First-principles data

PBEsol+D3 predicts that a (100) slab of MgCs2I4 in I4/mmm (14.5 Å film) has an ionisation energy of 4.93 eV.
r2SCAN predicts that a (100) slab of Sn5As4P in I4/mmm (4.0 Å film) has a calculated band gap of 0.00 eV.
HSE06 gives a (110) slab of SnIn in I41/amd (8.6 Å film) (remark: doubtful) a near-Fermi-level density of states (DOS, window half-width ≈ 0.2 eV) of 0.435 states/eV per atom.
PBEsol predicts that a neutral Ge-on-Ir antisite (4-fold site) in Ir7Y4Ge6 in Im-3m (34-atom cell) has a near-Fermi-level density of states (DOS, window half-width ≈ 0.4 eV) of 0.281 states/eV per atom.
TM gives GaRu2V in Fm-3m a near-Fermi-level density of states (DOS, window half-width ≈ 0.4 eV) of 0.256 states/eV per atom.
r2SCAN predicts that Ge substituting for B in SrB2PtO6 in R-3 (1 in 8) has a total spin moment m_s of the cell of 1 Bohr magnetons and a max. atomic spin moment m_s of 0.630 Bohr magnetons.
HISS gives the (11-20) surface of KMnVF6 in P312 (8.2 Å film) a conduction band minimum below the vacuum level of 3.01 eV.
HISS gives a (010) film of SrWO4 (about 12 Å thick (on the ordered crystal's own axes), with Se for the outermost O) an ionisation energy of 6.52 eV.
WC gives NiSc5 in P-1 a near-Fermi-level density of states (DOS, window half-width ≈ 0.4 eV) of 1.387 states/eV per atom.
r2SCAN gives Mn substituting for Fe in Rh6FeNb in P4/mmm (1 in 4) an energy of substitution of -0.50 eV.
MS-B86bl gives a neutral Se-on-S antisite (site 4 of 5) in Mg2Pb5S5Se2 in Cm (42-atom cell, from the pure elements) (remark: doubtful: it includes the strain energy of another functional's geometry) an E_form of 0.04 eV.
TASK predicts that As substituting for Mo in Mo2ZrO8 in P-3m1 (25% As) has a total spin moment m_s of the cell of 1.003 Bohr magnetons and a max. atomic spin moment m_s of 0.550 Bohr magnetons.
HSE06 predicts that a (110) slab of Pd2ZrHf3 in P4mm (9.3 Å film) has a near-Fermi-level density of states (DOS, window half-width ≈ 0.2 eV) of 0.441 states/eV per atom.
HSE03 gives a neutral Al-on-Pt antisite in Mo3Co2PtAl2 in Pm (32-atom cell) a near-Fermi-level density of states (DOS, window half-width ≈ 0.4 eV) of 0.436 states/eV per atom, a spin polarization near the Fermi level of 3.84 %, a total spin moment m_s of the cell of 17.25 Bohr magnetons and a max. atomic spin moment m_s of 2.112 Bohr magnetons.
PBEsol predicts that a (010) slab of monoclinic Cu2SiS3 in Cc (11.0 Å film) has a conduction band minimum below the vacuum level of 4.62 eV.
TM predicts that S substituting for C (site 1 of 4) in ZrHf5C4N2 in P3m1 (1 in 16) (remark: doubtful: it includes the strain energy of another functional's geometry) has an energy of substitution of 0.99 eV.
HSE06 predicts that Fe substituting for Ni (site 2 of 2) in Al4CuNi2Pt in Pmmm (1 in 8) has a near-Fermi-level density of states (DOS, window half-width ≈ 0.4 eV) of 0.257 states/eV per atom, a spin polarization near the Fermi level of -2.40 %, a total spin moment m_s of the cell of 1.721 Bohr magnetons and a max. atomic spin moment m_s of 2.064 Bohr magnetons.
HSE06 gives MnPbAg2Cl6 in R-3 a V/N of 26.7 A^3/atom.
LDA predicts that BiSc2Te in R-3m has a near-Fermi-level density of states (DOS, window half-width ≈ 0.2 eV) of 0.544 states/eV per atom and an average Fermi velocity of 4.690 10⁵ m/s.
HSE06+D3(BJ) gives a sheet of Pt2STe3 in C2/m (2 layers) a conduction band minimum below the vacuum level of 4.54 eV.
HSE06 gives S substituting for N (site 3 of 3) in MoMg3N4 in Pmn21 (1 in 16) a calculated width of the largest electronic gap close to E_F of 2.257 eV, a calculated HOMO-LUMO gap of 1.608 eV, a total spin moment m_s of the cell of 1 Bohr magnetons and a max. atomic spin moment m_s of 0.704 Bohr magnetons.
rev-vdW-DF2 predicts that Sn2Cd2PSb3 in C2 (remark: doubtful: it includes the strain energy of another functional's geometry) has a formation enthalpy of 0.00 eV atom⁻¹.
r2SCAN gives a (11-20) slab of CrVTaC2 in R3m (8.9 Å film) a near-Fermi-level density of states (DOS, window half-width ≈ 0.2 eV) of 0.536 states/eV per atom, a spin polarization near the Fermi level of 17.45 % and a max. atomic spin moment m_s of 2.202 Bohr magnetons.
HSE06 gives a (100) slab of Ga4Ba in I4/mmm (6.8 Å film) (remark: doubtful) a vacuum work function of 3.70 eV.
HSE06 predicts that a neutral Cu-on-Ga antisite (next to 6 Cu) in Ga2Cu3NiHf2 in P3m1 (32-atom cell, from the pure elements) (remark: doubtful: it includes the strain energy of another functional's geometry) has an E_form of 1.12 eV.
PBEsol predicts that the (001) surface of ScRhAs in Pnma (15.0 Å film) has a vacuum work function of 3.50 eV.
r2SCAN+rVV10 predicts that Rh substituting for In in chalcopyrite InAgS2 in I-42d (1 in 8) (remark: doubtful: it includes the strain energy of another functional's geometry) has an energy of substitution of 2.66 eV.
LDA gives a neutral Mo-on-Se antisite (site 4 of 4) in WMoSe4 in R3m (24-atom cell) a total spin moment m_s of the cell of 2.001 Bohr magnetons and a max. atomic spin moment m_s of 1.525 Bohr magnetons.
PBEsol predicts that Ge substituting for Tl in Pd3TlH in Pm-3m (1 in 7) has an energy of substitution of -0.22 eV.
r2SCAN+rVV10 predicts that a neutral Li interstitial in FeSr3N3 in P63/m (28-atom cell) has a near-Fermi-level density of states (DOS, window half-width ≈ 0.4 eV) of 0.209 states/eV per atom, a total spin moment m_s of the cell of 0.003 Bohr magnetons and a max. atomic spin moment m_s of 2.230 Bohr magnetons.
PET-OMat-S (machine-learned potential) gives Co substituting for Pd in SrPdAgGe2 in I-4m2 (1 in 5) an energy of substitution of 1.23 eV.
LDA gives neutral interstitial Y in CuAuPdY3Mg3 in P3 (27-atom cell, from the pure elements) (remark: doubtful: it includes the strain energy of another functional's geometry) an E_form of 1.98 eV.